formula  space group  case  functional  aluminum-27 nuclear quadrupole coupling eQV_zz/h [MHz]  net spin within the atom's Voronoi cell [electrons]
wurtzite AlN  P63mc  Sc on Al's site next to Zr on Al's site, charge 0, spin 1/2, about C1 symmetry, nucleus: Al with 4 N at 1.84 to 1.91 Å, 5.35 Å from the atom with the most spin  DD-PBE0 on HSE06 geometries  3.07  0.005